First-principles data

compound, case, functional, remark, mean Bader charge of the Si bonded to it (before the kick) [e]
"Si(110), with one H on each top Si atom, then modified (added HF: 2.4 per nm²)", "recoil ejection of H from the surface, kick along the outward normal to the H atom, which has 1 H-Si bond to the surface and lies 0.70 Å below the highest atom, 1.25 nm² cell at 0 K", r2SCAN, Bader's method divides the host's own bonds unreliably, 1.32